Computed values

crystal	symmetry	case	theory	formation energy [eV]
Co₃CsO₆	P-31m, no. 162	neutral point defect V_O, O-rich	r2SCAN	2.7
CuLaSe₂	P3m1, no. 156	neutral point defect V_Se, Se-rich	r2SCAN	3.6
K2Si4O9	P63/m	neutral Si vacancy, Si-rich	r2SCAN	12.5
B₂FeInO₆	R-3, no. 148	neutral point defect V_O, O-rich	r2SCAN+U	4.9